Computed values

## AlBr3 [C2/m]
r²SCAN+rVV10 results
D<sub>calc</sub>: 4.12 g/cm³
ΔE vs. competing phases: -353 meV/atom
cohesion energy: 3.29 eV per atom
measured: AlBr3 (P21/c): cohesive energy = 2.95 eV per atom (heats of formation); AlBr3 (monoclinic, P21/c): density = 3.2 g/cm³ (298 K)